ωB97M-V//ωB97X-D3(BJ) predicts that the gas-phase dissociation IrCp(NCMe) → Ir(NCMe) + Cp (NCMe: acetonitrile) (remark: not checked against measurements) has a BDE(0 K) of 3.44 eV.